Simulation summary

crystal & system & theory & remark & net Ir deposition per ALD cycle at 400 °C [atoms/nm²] \\
\hline
Ir thermal ALD (CpIr(CH2CHCHCH2)/purge/H$_{2}$O/purge) on Ir(211) & doses: 10 Pa for 2 s then 100 Pa for 10 s, with 5 s purges & a mean-field microkinetic model on r²SCAN+rVV10//rev-vdW-DF2 (worse than guessing on published processes) & this model missed its lab check; every site acts as a step edge in the model; the precursor already loosens a ligand as it lands; the model has no sink for the precursor's carbon, so any that stays limits growth; self-limited growth & 4.4 \\